melt-quenched amorphous InGaZnO4 (quench rate 3 K/ps), H atom (neighbours Zn at 1.73 Å (which has 3 O), In at 1.80 Å (4 O); nearest O at 2.49 and 2.54 Å) at interstitial H (charge -1; as H on metal; nearest metals Zn at 1.7 Å, In at 1.8 Å, In at 2.8 Å, Ga at 3.3 Å and Zn at 3.5 Å) by r2SCAN (remark: such values missed their lab check, which had only other elements; a learned potential made the glass; usually not the lowest form at this charge) → quadrupole coupling C_Q of ²H 0.059 MHz, field-gradient asymmetry η 0.52